MnFeAs (#189) / r2SCAN / electronic DOS in a window of about ±0.4 eV centered on the Fermi energy 0.420 states/eV per atom / spin polarization near E$_{F}$ 12.76 % / maximum local spin moment 3.486 μ_B; vs lab value: MnFeAs (Cu2Sb type, P4/nmm): ordered moment 3.6 μB (for Mn, M(II) site, mainly Mn)
Si$_{2}$CGe (#25), O-for-C substitution (O$_{C}$), site fraction 1/8 / r2SCAN / electronic DOS in a window of about ±0.4 eV centered on the Fermi energy 0.060 states/eV per atom
Ta4SeS (P4mm) / optB88-vdW / electronic DOS in a window of about ±0.4 eV centered on the Fermi energy 0.517 states/eV per atom
Pt4SSe7 (Pm) / rev-vdW-DF2 (remark: doubtful: it relaxed to a cell whose proportions differ from the given one's by over 8%) / electronic DOS in a window of about ±0.4 eV centered on the Fermi energy 0.284 states/eV per atom
WSiC$_{2}$ (#156) / LDA / electronic DOS in a window of about ±0.4 eV centered on the Fermi energy 0.343 states/eV per atom
Ag$_{3}$CuAu$_{2}$In$_{2}$ (#25) / PBEsol / electronic DOS in a window of about ±0.4 eV centered on the Fermi energy 0.270 states/eV per atom / mixing energy relative to Ag$_{3}$Cu$_{3}$In$_{2}$ and Ag$_{3}$Au$_{3}$In$_{2}$ in the Pmm2 structure -16.59 meV atom⁻¹
Ti$_{3}$NbN$_{4}$ (#65), C-for-N substitution (C$_{N}$) (next to 1 Nb and 5 Ti), x_C = 25% / r2SCAN+rVV10 / electronic DOS in a window of about ±0.4 eV centered on the Fermi energy 0.353 states/eV per atom
SnSi$_{4}$C$_{3}$Ge$_{2}$ (#8), As-for-Ge substitution (As$_{Ge}$) (site 2 of 2), site fraction 1/6 / PBE / electronic DOS in a window of about ±0.4 eV centered on the Fermi energy 0.189 states/eV per atom
chromium niobate (#119), N-for-O substitution (N$_{O}$) (next to 1 Cr and 2 Nb), x_N = 25% / SCAN / electronic DOS in a window of about ±0.4 eV centered on the Fermi energy 0.124 states/eV per atom / spin polarization near E$_{F}$ 99.96 % / net spin magnetisation per cell 2 μ_B / maximum local spin moment 2.193 μ_B
Hf$_{5}$C$_{2}$N$_{3}$ (#12), S-for-C substitution (S$_{C}$), site fraction 1/6 / rSCAN / electronic DOS in a window of about ±0.4 eV centered on the Fermi energy 0.245 states/eV per atom
Ta$_{6}$O (#12), neutral N interstitial defect (N$_{i}$), 28-site supercell / PBEsol / electronic DOS in a window of about ±0.4 eV centered on the Fermi energy 0.522 states/eV per atom
FeCoPtNi (#47), Al-for-Ni substitution (Al$_{Ni}$), x_Al = 25% / BLYP / electronic DOS in a window of about ±0.4 eV centered on the Fermi energy 0.821 states/eV per atom / spin polarization near E$_{F}$ -49.82 % / net spin magnetisation per cell 20.56 μ_B / maximum local spin moment 2.784 μ_B
ordered NiGe$_{0.5}$Si$_{0.5}$ (#11), neutral Ni antisite on the Ge site (Ni$_{Ge}$), 32-site supercell / PW91 / electronic DOS in a window of about ±0.4 eV centered on the Fermi energy 0.408 states/eV per atom
anti-ThCr2Si2-type La$_{2}$BiO$_{2}$, Sb-for-Bi substitution (Sb$_{Bi}$), site fraction 1/5 / PBEsol / electronic DOS in a window of about ±0.4 eV centered on the Fermi energy 0.165 states/eV per atom
CaPd5 (P6/mmm), Sr substituting for Ca, under +1.6% of biaxial strain in the (0001) plane, 1 in 6 / PBEsol / electronic DOS in a window of about ±0.4 eV centered on the Fermi energy 0.839 states/eV per atom
Ti2ZrNbSi8 (Cm), Ge substituting for Si (site 3 of 6), 1 in 32 / PBEsol / electronic DOS in a window of about ±0.4 eV centered on the Fermi energy 0.341 states/eV per atom
manganese disulfide (#205) / PBEsol (remark: doubtful: the average over energy may be far from the value at the Fermi level itself, and can even change the other way) / electronic DOS in a window of about ±0.4 eV centered on the Fermi energy 0.635 states/eV per atom
NbW$_{2}$Mo (#47), Ta-for-Nb substitution (Ta$_{Nb}$), x_Ta = 25% / r2SCAN / electronic DOS in a window of about ±0.4 eV centered on the Fermi energy 0.421 states/eV per atom
NbMo$_{3}$S$_{3}$Se$_{5}$ (#6) / PBE+D3(BJ) (remark: doubtful) / electronic DOS in a window of about ±0.4 eV centered on the Fermi energy 0.264 states/eV per atom
Zr$_{3}$CN (#161), neutral vacant N site (Va$_{N}$), 30-site supercell / LDA / electronic DOS in a window of about ±0.4 eV centered on the Fermi energy 0.629 states/eV per atom
NbMoS$_{2}$Se$_{2}$ (#156) / GFN1-xTB (tight binding) (remark: doubtful: it relaxed to a cell whose proportions differ from the given one's by over 8%) / electronic DOS in a window of about ±0.4 eV centered on the Fermi energy 0.523 states/eV per atom
NbWS$_{4}$ (#187) / GFN1-xTB (tight binding) / electronic DOS in a window of about ±0.4 eV centered on the Fermi energy 0.496 states/eV per atom
MoVS$_{4}$ (#187) / SCAN / electronic DOS in a window of about ±0.4 eV centered on the Fermi energy 0.155 states/eV per atom / spin polarization near E$_{F}$ -37.40 % / maximum local spin moment 0.968 μ_B
Zn$_{2}$CoGaN (#123) / PBE / electronic DOS in a window of about ±0.4 eV centered on the Fermi energy 0.584 states/eV per atom / spin polarization near E$_{F}$ -8.74 % / maximum local spin moment 0.478 μ_B